| crystal | space group | system | functional | remark | frequency of the lowest phonon-scattering resonance, sharp or broad, determined from scattering phase shifts [THz] |
|---|---|---|---|---|---|
| rock-salt magnesium oxide | - | Al in an interstitial position, defect charge of +1 | r2SCAN + T-matrix | not checked against measurements; the defect's scattering is probably a little low; a charged defect's resonance can depend on the cell's size | 3.8 |
| 4H-SiC | P63mc | interstitial Ni, 4H polytype, neutral | PBEsol (partly with r2SCAN force constants) + T-matrix | not checked against measurements; from a small supercell, whose images affect the defect strongly | 4.9 |